Calculated properties

Compound; Symmetry; Case; Functional; Site-averaged N 1s BE (initial-state approximation) [eV]; Span of 1s core-level energies over all nitrogen sites without final-state effects [eV]
hexagonal TaSc3N4; P63/mmc; element: N; r2SCAN, initial state alone; 396.36; 1.15